Relaxed structures from a DFT study of a free-standing 0.86 nm diameter [001] nanowire of PdSi (Pnma); 24 atoms per repeat

They can include metastable forms, forms that only their symmetry keeps from distorting, and reference structures, such as a clean host or a free molecule. Many lattices were held, and may come from another functional.

A wire (12 Pd and 12 Si atoms), relaxed in PBEsol:
24
Lattice="6.1375 0 0 0 19.3 0 0 -9.65 16.7143" pbc="T F F"
Si 6.089 5.131 4.474
Pd 4.439 3.719 5.428
Pd 2.055 5.138 5.531
Pd 4.466 6.566 5.586
Si 0.445 3.324 6.284
Si 2.683 7.788 6.333
Si 0.479 6.773 6.407
Si 2.746 2.603 6.63
Si 3.644 5.121 7.36
Pd 4.765 3.092 8.094
Pd 1.29 4.937 8.139
Pd 1.075 1.947 8.197
Pd 1.398 8.065 8.254
Pd 5.176 6.635 8.403
Si 2.966 6.71 9.39
Si 2.577 3.238 9.454
Si 5.818 4.564 9.808
Si 5.485 1.552 9.854
Si 0.561 7.161 10.293
Pd 1.889 5.222 10.929
Pd 0.934 2.671 11.125
Pd 4.304 3.239 11.059
Pd 4.696 6.15 11.146
Si 6.016 4.454 12.392

A wire (12 Pd and 12 Si atoms), relaxed in r2SCAN:
24
Lattice="6.1375 0 0 0 19.3 0 0 -9.65 16.7143" pbc="T F F"
Si 6.053 5.131 4.494
Pd 4.417 3.691 5.42
Pd 2.021 5.195 5.509
Pd 4.457 6.632 5.549
Si 0.442 3.262 6.248
Si 2.648 7.893 6.209
Si 0.483 6.841 6.363
Si 2.718 2.745 6.805
Si 3.638 5.183 7.308
Pd 4.854 3.216 8.103
Pd 1.319 4.842 8.137
Pd 1.041 1.813 8.222
Pd 1.434 8.087 8.215
Pd 5.207 6.62 8.384
Si 2.971 6.686 9.371
Si 2.537 3.109 9.489
Si 5.446 1.54 9.857
Si 5.86 4.57 9.877
Si 0.62 7.156 10.254
Pd 1.889 5.191 10.937
Pd 4.283 3.224 11.048
Pd 0.91 2.602 11.18
Pd 4.745 6.169 11.162
Si 6.004 4.403 12.431
